Simulation summary

- gas-phase reaction e + SnCl$_2$(C$_2$H$_4$) → SnCl(C$_2$H$_4$) + Cl⁺ + 2e: B2GP-PLYP-D3(BJ)//ωB97X-D3(BJ) (remark: not checked against measurements) thermochemical threshold at 0 K 16.63 eV
- CuAu-I ordered InGaAs2 (P-4m2), As on Ga's site, an ordered alloy, in its lowest form at each charge: HSE06 (remark: not checked against measurements) (+/2+) thermodynamic transition level above the valence band edge 0.27 eV, pressure coefficient of ε(+2/+1) − E$_V$ 6 meV/GPa, ∂(E$_{CBM}$ − ε(+2/+1))/∂P 98 meV/GPa
- 180° polarization domain wall on (11$\bar{2}$0) in wurtzite-structure CuI, armchair inversion domain wall, biaxial strain of -3% normal to the polar axis: PBEsol (remark: not checked against measurements; a lower form on the path isn't counted) domain wall energy -20.2 mJ/m²
- pristine C54 TiSi$_2$(001), reacted HBr (split into Br (on Ti) and H (on Si and Ti)), areal coverage of 0.64 per square nanometer: r2SCAN on r2SCAN+rVV10 geometries (remark: the thin slab distorts; the surface is metastable, as it has a lower form; other products may be lower) work function (WF) of the surface with the adsorbed species 4.16 eV